With MACE-MPA-0 (machine-learned potential), we obtain for Ba2HfZr2O8 (space group C2/m) a bulk modulus B0 of 97 GPa.
Calculations on Ge2Si3(110) (space group C2/c) (4.7 Å film, hydrogen-capped) with HSEsol yield an electron affinity χ of 2.50 eV.
With LDA, we obtain for Mn substituting for Fe in V3Fe (space group Pm-3n) (1 in 8) a near-Fermi-level density of states (DOS, window half-width ≈ 0.4 eV) of 0.909 states/eV per atom.
With PBEsol, we obtain for D019 Co3Pt a near-Fermi-level density of states (DOS, window half-width ≈ 0.4 eV) of 0.838 states/eV per atom, a spin polarisation near the Fermi level of -50.61 % and a maximum local spin moment of 1.797 μ_B.
Calculations on VPd (space group P4/nmm) with PET-OMat-S (machine-learned potential) yield an elastic stiffness c44 of 48.24 GPa and a Poisson's ratio from the Hill-averaged bulk and shear moduli of 0.428.
With v2-sregTM, we obtain for ScHfZr2(001) (space group Pnma) (12.8 Å film) a near-Fermi-level density of states (DOS, window half-width ≈ 0.2 eV) of 1.056 states/eV per atom.
Calculations on Zr2CoNi (space group P21/m) with LAK yield a near-Fermi-level density of states (DOS, window half-width ≈ 0.4 eV) of 0.767 states/eV per atom.
With HSEsol, we obtain for MgPd5Al4(110) (space group P4/mmm) (6.4 Å film) a calculated E_gap of 0.00 eV.
Calculations on Mo2AsS2 (space group P21/m) with r2SCAN+SOC (remark: doubtful: it includes the strain energy of another functional's geometry) yield a formation energy of -0.69 eV/atom.
Calculations on La3Bi2Te(11-20) (space group P-3m1) (9.2 Å film) with r2SCAN+rVV10 yield a near-Fermi-level density of states (DOS, window half-width ≈ 0.2 eV) of 0.472 states/eV per atom.
Calculations on a neutral O interstitial in Ba5Au2O8 (space group I4/mmm) (30-atom cell) with mBEEF (remark: doubtful: the moment doesn't fit the electron count, so bands are partly filled on this k-mesh) yield a calculated largest spacing between adjacent energy levels near the Fermi level of 1.241 eV and a calculated energy gap between occupied and unoccupied states of 0.000 eV.
With r²SCAN, we obtain for Mg2Zn3Ga4 (space group Fmmm) a formation energy of -0.02 eV/atom.
Calculations on Rh2Co3(10-11) (space group R-3m) (8.9 Å film) with PBEsol yield a net magnetization of 1.25 μB per atom.
With WC, we obtain for BaPd4Ge4(001) (space group I4/m) (4.8 Å film) a work function Φ of 4.66 eV.
Calculations on SrCaInN (space group Cmcm) with TM yield a near-Fermi-level density of states (DOS, window half-width ≈ 0.4 eV) of 0.371 states/eV per atom.
Calculations on BeCu2SiTe4 (space group I-42m) with r²SCAN yield a calculated largest spacing between adjacent energy levels near the Fermi level of 0.318 eV and a calculated energy gap between occupied and unoccupied states of 0.318 eV.
With M05, we obtain for V_Se× (site 7 of 8) in Cu4Ga3AlSe8 (space group P1) (32-atom cell) a calculated largest spacing between adjacent energy levels near the Fermi level of 2.589 eV and a calculated energy gap between occupied and unoccupied states of 2.589 eV.
Calculations on BiTeSe4 (space group P-1) with r2SCAN+D3(BJ) yield a calculated E_gap of 0.00 eV.
Calculations on Li2MnTeO6(100) (space group C2) (7.1 Å film) with HSE06 yield an electron affinity χ of 5.25 eV.
With PET-OMat-S (machine-learned potential), we obtain for Nb4SnC2S (space group P-6m2) (remark: without LO-TO splitting) a highest phonon wavenumber at q = 0 (without LO–TO splitting) of 623 1/cm.
Calculations on a (10-10)-cut slab of Mg5Bi (about 8 Å thick ({11-20} on the underlying hexagonal axes), with Cd for the outermost Mg) with HSE06 yield a near-Fermi-level density of states (DOS, window half-width ≈ 0.2 eV) of 0.340 states/eV per atom.
Calculations on La6PdIn2 (space group P-62m) with HSE06 yield a calculated E_gap of 0.00 eV.
With HSE06, we obtain for Si_Al (site 2 of 5) in Ga3Al5N7P (space group P3m1) (1 in 15) (remark: doubtful) a total spin magnetic moment of the cell of 0.333 μ_B and a maximum local spin moment of 0.018 μ_B.
With LDA, we obtain for bismuth(10-11) (space group P63/mmc) (7.7 Å film) (remark: doubtful) a near-Fermi-level density of states (DOS, window half-width ≈ 0.2 eV) of 0.781 states/eV per atom.